Computed values

crystal & symmetry & system & functional & result & measured \\
\hline
CoNi12Au3 & P4/mmm, No. 123 & lattice parameters set to CoNi12Cu3 values & DFT-PBEsol & elastic stiffness c13 293.9 GPa; elastic stiffness c33 441.4 GPa; elastic stiffness c44 169.3 GPa; maximum spin magnetic moment on a single atom 1.729 μB; Poisson's ratio (Voigt–Reuss–Hill average) 0.342; aggregate compressional wave velocity V_P 6.176 km/s & - \\
BaAgZn2 & R-3m & - & DFT-HSE06 & elastic stiffness c13 17.32 GPa; elastic stiffness c33 51.19 GPa; elastic stiffness c44 5.87 GPa; Poisson's ratio (Voigt–Reuss–Hill average) 0.342; aggregate compressional wave velocity V_P 3.042 km/s; v_t (polycrystal) 1.491 km/s & - \\
Fe3Al2Ge & P-3m1, No. 164 & - & DFT (LDA) & elastic stiffness c13 113.6 GPa; elastic stiffness c33 418.4 GPa; elastic stiffness c44 110.7 GPa; maximum spin magnetic moment on a single atom 0.302 μB; Poisson's ratio (Voigt–Reuss–Hill average) 0.259; aggregate compressional wave velocity V_P 7.215 km/s & - \\
Y2InGaC2O2 & P3m1, No. 156 & - & DFT-r2SCAN & elastic stiffness c13 90.38 GPa; elastic stiffness c33 242.5 GPa; elastic stiffness c44 68.67 GPa; Poisson's ratio (Voigt–Reuss–Hill average) 0.264; aggregate compressional wave velocity V_P 6.562 km/s; v_t (polycrystal) 3.716 km/s & - \\
RbMgAs & P4/nmm, No. 129 & - & PBEsol+D3(BJ) & elastic stiffness c13 19.50 GPa; elastic stiffness c33 50.94 GPa; elastic stiffness c44 9.30 GPa; Poisson's ratio (Voigt–Reuss–Hill average) 0.272; aggregate compressional wave velocity V_P 3.852 km/s; v_t (polycrystal) 2.155 km/s & - \\
V2CrCu & P4/mmm, No. 123 & - & HISS & elastic stiffness c13 174.3 GPa; elastic stiffness c33 333.9 GPa; elastic stiffness c44 74.94 GPa; Poisson's ratio (Voigt–Reuss–Hill average) 0.353; aggregate compressional wave velocity V_P 6.598 km/s; v_t (polycrystal) 3.147 km/s & - \\
Mn3Fe2Ni & P3m1, No. 156 & - & DFT-PBEsol & elastic stiffness c13 107.4 GPa; elastic stiffness c33 504.4 GPa; elastic stiffness c44 123.5 GPa; maximum spin magnetic moment on a single atom 1.131 μB; Poisson's ratio (Voigt–Reuss–Hill average) 0.257; aggregate compressional wave velocity V_P 7.048 km/s & - \\
MnPd2PtNi4 & P4/mmm, No. 123 & - & DFT (LDA) & elastic stiffness c13 180.3 GPa; elastic stiffness c33 265.7 GPa; elastic stiffness c44 125.2 GPa; maximum spin magnetic moment on a single atom 3.150 μB; MAE (positive for easy axis) -0.009 meV per atom; magneto-crystalline anisotropy energy (MAE) per volume (positive values favour an easy axis) -0.127 MJ/m³ & - \\
MgCdTe2 & P4/mmm & - & DFT-HSE06 & elastic stiffness c13 33.09 GPa; elastic stiffness c33 91.91 GPa; elastic stiffness c44 26.63 GPa; Poisson's ratio (Voigt–Reuss–Hill average) 0.275; aggregate compressional wave velocity V_P 3.854 km/s; v_t (polycrystal) 2.146 km/s & - \\
Ti2WCr3 & P4/mmm & - & DFT-PBEsol & elastic stiffness c13 116.6 GPa; elastic stiffness c33 274.1 GPa; elastic stiffness c44 52.50 GPa; maximum spin magnetic moment on a single atom 0.731 μB; Poisson's ratio (Voigt–Reuss–Hill average) 0.333; aggregate compressional wave velocity V_P 5.575 km/s & - \\
VWS2Se2 & P-3m1 & - & r²SCAN+D3(BJ) & elastic stiffness c13 9.81 GPa; elastic stiffness c33 53.85 GPa; elastic stiffness c44 14.29 GPa; maximum spin magnetic moment on a single atom 0.965 μB; Poisson's ratio (Voigt–Reuss–Hill average) 0.229 & - \\
MoRu2Ni & P4/mmm, No. 123 & - & DFT-PBEsol & elastic stiffness c13 244.8 GPa; elastic stiffness c33 431.7 GPa; elastic stiffness c44 195.6 GPa; Poisson's ratio (Voigt–Reuss–Hill average) 0.279; aggregate compressional wave velocity V_P 6.732 km/s; v_t (polycrystal) 3.725 km/s & - \\
ZrTiPt2Si2 & P-4m2, No. 115 & - & DFT-PBEsol & elastic stiffness c13 138.6 GPa; elastic stiffness c33 244.1 GPa; elastic stiffness c44 84.05 GPa; Poisson's ratio (Voigt–Reuss–Hill average) 0.321; aggregate compressional wave velocity V_P 5.397 km/s; v_t (polycrystal) 2.770 km/s & - \\
TlLuTe2 & P63/mmc & - & DFT-r2SCAN & elastic stiffness c13 21.93 GPa; elastic stiffness c33 62.73 GPa; elastic stiffness c44 21.05 GPa; Poisson's ratio (Voigt–Reuss–Hill average) 0.256; aggregate compressional wave velocity V_P 2.810 km/s; v_t (polycrystal) 1.610 km/s & - \\
LiYbO2 & R-3m, No. 166 & - & BEEF-vdW & elastic stiffness c13 29.99 GPa; elastic stiffness c33 124.1 GPa; elastic stiffness c44 27.24 GPa; Poisson's ratio (Voigt–Reuss–Hill average) 0.305; aggregate compressional wave velocity V_P 4.446 km/s; v_t (polycrystal) 2.354 km/s & - \\
VAu & P4/mmm, No. 123 & - & DFT-PBEsol & elastic stiffness c13 174.8 GPa; elastic stiffness c33 272.3 GPa; elastic stiffness c44 120.6 GPa; Poisson's ratio (Voigt–Reuss–Hill average) 0.332; aggregate compressional wave velocity V_P 4.685 km/s; v_t (polycrystal) 2.350 km/s & - \\
TaRh2Al & P4/mmm & - & BEEF-vdW & elastic stiffness c13 154.3 GPa; elastic stiffness c33 326.6 GPa; elastic stiffness c44 123.2 GPa; Poisson's ratio (Voigt–Reuss–Hill average) 0.286; aggregate compressional wave velocity V_P 5.526 km/s; v_t (polycrystal) 3.023 km/s & - \\
Ba3As2Sb & P-62m, No. 189 & - & DFT-r2SCAN & elastic stiffness c13 21.09 GPa; elastic stiffness c33 51.37 GPa; elastic stiffness c44 18.08 GPa; Poisson's ratio (Voigt–Reuss–Hill average) 0.296; aggregate compressional wave velocity V_P 3.350 km/s; v_t (polycrystal) 1.804 km/s & - \\
PuAu5 & P6/mmm, No. 191 & - & DFT-PBEsol & elastic stiffness c13 99.98 GPa; elastic stiffness c33 211.5 GPa; elastic stiffness c44 24.99 GPa; maximum spin magnetic moment on a single atom 5.237 μB; Poisson's ratio (Voigt–Reuss–Hill average) 0.372; aggregate compressional wave velocity V_P 3.274 km/s & - \\
MnAu2 & I4/mmm & - & DFT-HSE06 & elastic stiffness c13 102.1 GPa; elastic stiffness c33 177.2 GPa; elastic stiffness c44 55.34 GPa; maximum spin magnetic moment on a single atom 4.440 μB; Poisson's ratio (Voigt–Reuss–Hill average) 0.396 & ordered moment = 3.04 μB (tetragonal, for Mn, 290 K) \\
COS & R3m, No. 160 & - & rVV10 & elastic stiffness c13 1.80 GPa; elastic stiffness c33 38.36 GPa; elastic stiffness c44 2.62 GPa; Poisson's ratio (Voigt–Reuss–Hill average) 0.286 & - \\
Mg2Al2S3Te2 & P-3m1, No. 164 & - & BEEF-vdW & elastic stiffness c13 4.77 GPa; elastic stiffness c33 21.80 GPa; elastic stiffness c44 5.49 GPa; Poisson's ratio (Voigt–Reuss–Hill average) 0.251 & - \\
D022 ZrAl3 & - & - & DFT-r2SCAN & elastic stiffness c13 47.78 GPa; elastic stiffness c33 215.4 GPa; elastic stiffness c44 98.10 GPa; Poisson's ratio (Voigt–Reuss–Hill average) 0.176; aggregate compressional wave velocity V_P 7.507 km/s; v_t (polycrystal) 4.708 km/s & - \\
CrRuCo4Al2 & R-3m & - & DFT-r2SCAN & elastic stiffness c13 105.3 GPa; elastic stiffness c33 425.8 GPa; elastic stiffness c44 93.31 GPa; maximum spin magnetic moment on a single atom 1.964 μB; Poisson's ratio (Voigt–Reuss–Hill average) 0.283; aggregate compressional wave velocity V_P 6.786 km/s & - \\